SevenNet-0 (machine-learned potential) predicts that CrZrCN in R3m (remark: not the ground state) has an elastic constant C11 of 260.8 GPa, an elastic constant C12 of 240.8 GPa, an elastic constant C13 of 111.7 GPa, an elastic constant C33 of 232.1 GPa and an elastic constant C44 of -9.54 GPa.

SevenNet-l3i5 (machine-learned potential) predicts that disodium oxide in Pn3̄m (at the lattice parameters of Ag₂O) has an elastic constant C11 of 36.63 GPa, an elastic constant C12 of 55.80 GPa and an elastic constant C44 of 4.08 GPa.

MACE-MPA-0 (machine-learned potential) gives Mn₂AuIn in P4/mmm an elastic constant C11 of 84.62 GPa, an elastic constant C12 of 97.94 GPa, an elastic constant C13 of 78.54 GPa, an elastic constant C33 of 103.4 GPa, an elastic constant C44 of 55.84 GPa and a highest zone-centre vibration of the computed cell of 166.2 cm⁻¹.

PET-MAD-S 1.6 (machine-learned potential) gives PbZnSeTe in R3m an elastic constant C11 of 50.86 GPa, an elastic constant C12 of 24.85 GPa, an elastic constant C13 of 22.15 GPa, an elastic constant C33 of 45.66 GPa and an elastic constant C44 of -1.41 GPa.

MACE-MPA-0 (machine-learned potential) predicts that CoTi₂ in Fm3̄m has an elastic constant C11 of 212.7 GPa, an elastic constant C12 of 87.89 GPa and an elastic constant C44 of 0.01 GPa.

PET-OMat-S (machine-learned potential) gives In₄Ga₃N₆As in R3m an elastic constant C11 of 175.8 GPa, an elastic constant C12 of 76.56 GPa, an elastic constant C13 of 34.22 GPa, an elastic constant C33 of 95.85 GPa and an elastic constant C44 of -35.15 GPa.

MACE-MPA-0 (machine-learned potential) predicts that niobium metal in Fm3̄m (remark: doubtful: the cell is unstable against strain in DFT) has an elastic constant C11 of 73.89 GPa, an elastic constant C12 of 251.0 GPa and an elastic constant C44 of -61.98 GPa.

PBE+D3(BJ) gives TlLiOS in P4/nmm (remark: doubtful: the cell is unstable against strain in DFT) an elastic constant C11 of 96.87 GPa, an elastic constant C12 of 57.17 GPa, an elastic constant C13 of 35.89 GPa, an elastic constant C33 of 71.79 GPa and an elastic constant C44 of -111.2 GPa.

DFT (PBEsol) gives In₂AlN₂As in P3m1 (remark: doubtful: the cell is unstable against strain in DFT) an elastic constant C11 of 158.2 GPa, an elastic constant C12 of 68.55 GPa, an elastic constant C13 of 28.84 GPa, an elastic constant C33 of 128.5 GPa and an elastic constant C44 of -50.75 GPa.

PET-OMat-S (machine-learned potential) gives titania in P4₂/nmc (remark: doubtful: the cell is unstable against strain in DFT) an elastic constant C11 of 226.8 GPa, an elastic constant C12 of 324.8 GPa, an elastic constant C13 of 61.91 GPa, an elastic constant C33 of 141.1 GPa and an elastic constant C44 of -144.5 GPa.

PET-MAD-S 1.6 (machine-learned potential) gives YGa₃Al₂N₆ in P3m1 an elastic constant C11 of 308.3 GPa, an elastic constant C12 of 105.8 GPa, an elastic constant C13 of 98.88 GPa, an elastic constant C33 of 344.5 GPa and an elastic constant C44 of -182.2 GPa.

MACE-MPA-0 (machine-learned potential) predicts that SbGa2AlP4 in P-4m2 has an elastic constant C11 of 112.6 GPa, an elastic constant C12 of 36.84 GPa, an elastic constant C13 of 53.68 GPa, an elastic constant C33 of 84.01 GPa and an elastic constant C44 of -102.6 GPa.

PET-OMat-S (machine-learned potential) predicts that SrAg4PSb in R3m has an elastic constant C11 of 100.6 GPa, an elastic constant C12 of 55.95 GPa, an elastic constant C13 of 31.12 GPa, an elastic constant C33 of 80.74 GPa and an elastic constant C44 of -14.84 GPa.

MACE-MPA-0 (machine-learned potential) predicts that LiAlIr₄O₈ in F4̄3m has an elastic constant C11 of 180.6 GPa, an elastic constant C12 of 116.2 GPa and an elastic constant C44 of -14.96 GPa.

DFT (r2SCAN) gives LuTlTe₂ in I4/mcm (remark: doubtful: the cell is unstable against strain in DFT) an elastic constant C11 of 32.06 GPa, an elastic constant C12 of 9.05 GPa, an elastic constant C13 of 12.22 GPa, an elastic constant C33 of 67.62 GPa and an elastic constant C44 of -16.21 GPa.

CHGNet 0.3.0 (machine-learned potential) predicts that Li₂ZrMoO₆ in R3 has an elastic constant C11 of 129.9 GPa, an elastic constant C12 of 66.99 GPa, an elastic constant C13 of 7.73 GPa, an elastic constant C33 of 66.66 GPa and an elastic constant C44 of 3.06 GPa.

DFT (PBEsol) predicts that Sr₂SiMnO₆ in P3̄m1 (remark: not the ground state) has an elastic constant C11 of 185.1 GPa, an elastic constant C12 of 60.18 GPa, an elastic constant C13 of 17.16 GPa, an elastic constant C33 of 332.5 GPa, an elastic constant C44 of -18.59 GPa and a largest spin moment on one atom of 2.355 μB.

PET-MAD-S 1.6 (machine-learned potential) predicts that Li₂GeWTe₆ in R3 has an elastic constant C11 of 47.95 GPa, an elastic constant C12 of 25.33 GPa, an elastic constant C13 of 32.27 GPa, an elastic constant C33 of 38.78 GPa and an elastic constant C44 of -79.21 GPa.

PET-OMat-S (machine-learned potential) gives InAl4BN6 in P3m1 an elastic constant C11 of -42.82 GPa, an elastic constant C12 of 477.2 GPa, an elastic constant C13 of 95.75 GPa, an elastic constant C33 of 404.3 GPa and an elastic constant C44 of 64.33 GPa.

DFT (r2SCAN) predicts that Fe₃ScC in Pm3̄m (at the lattice parameters of Fe₃AlC) (remark: doubtful) has an elastic constant C11 of -18.08 GPa, an elastic constant C12 of -69.07 GPa and an elastic constant C44 of -41.08 GPa.

optB88-vdW gives aluminium phosphide in P6₃/mmc an elastic constant C11 of 134.3 GPa, an elastic constant C12 of 144.4 GPa, an elastic constant C13 of 1.65 GPa, an elastic constant C33 of 16.45 GPa and an elastic constant C44 of 0.56 GPa.

PET-OMat-S (machine-learned potential) gives PdNiGe in P6₃/mmc an elastic constant C11 of -24.71 GPa, an elastic constant C12 of 426.9 GPa, an elastic constant C13 of 93.67 GPa, an elastic constant C33 of 228.7 GPa and an elastic constant C44 of 14.72 GPa.

rVV10 predicts that NaHgB2C2 in P-3m1 (remark: doubtful: the cell is unstable against strain in DFT) has an elastic constant C11 of 394.8 GPa, an elastic constant C12 of 141.4 GPa, an elastic constant C13 of 8.16 GPa, an elastic constant C33 of 89.96 GPa and an elastic constant C44 of -18.51 GPa.

PET-OMat-S (machine-learned potential) predicts that SrFCl in P4/nmm (on the lattice of BaFCl) has an elastic constant C11 of 38.89 GPa, an elastic constant C12 of 4.53 GPa, an elastic constant C13 of 8.79 GPa, an elastic constant C33 of -9.95 GPa and an elastic constant C44 of 4.89 GPa.